First-principles data

We ran LAK on r2SCAN geometries on an O atom (bonded to 2 In, 1 Ga and 1 Zn; to 2 In and 1 Ga without the defect; 2.97 Å from the defect) at interstitial H (charge -1; as H on metal; nearest metals Ga at 1.5 Å, Zn at 2.5 Å, In at 2.6 Å, Zn at 2.9 Å and In at 3.3 Å) in melt-quenched amorphous InGaZnO4 (quench rate 270 K/ps) (remark: such values missed their lab check; a learned potential made the glass; usually not the lowest form at this charge) and found that its C_Q (e²qQ/h) of ¹⁷O is 2.58 MHz.